Simulation summary

Zn2SSe (P3m1), P3m1 order with 38% unlike pairs by PBEsol -> unit cell dimension a 3.885 Å, unit-cell parameter c 25.46 Å, mass density 4.826 g/cm³, average nearest-neighbor distance 2.356 Å